Calculated properties

sX-LDA predicts that monoclinic KVSe2O8 (space group C2/m) (constrained to the KVS2O8 lattice) has a maximum site-projected spin moment of 1.919 Bohr magnetons. PBEsol+SOC gives rhombohedral PbMoF6 (space group R-3m) a maximum site-projected spin moment of 1.663 Bohr magnetons and a largest magnitude of the atomic orbital moment μ_L of 0.376 Bohr magnetons.